Calculated properties

| Compound | Symmetry | Theory | Result |
|---|---|---|---|
| Rb | Fm-3m | r²SCAN | elastic constant C11 2.9 GPa; elastic constant C12 2.5 GPa; elastic constant C44 1.9 GPa |
| FePd₂Te₂ | #72 | r²SCAN | NN Fe–Fe separation 2.40 Å; nearest-neighbour Pd–Te distance 2.68 Å |
| La₈Co₂Pt₃ | #12 | r²SCAN | density of states at the Fermi level 0.78 per eV per atom |
| La3RuTe | Pnma | r2SCAN+rVV10 | average Bader volume per La atom 26.1 Å³; average Bader volume per Ru atom 31.6 Å³; average Bader volume per Te atom 40.8 Å³ |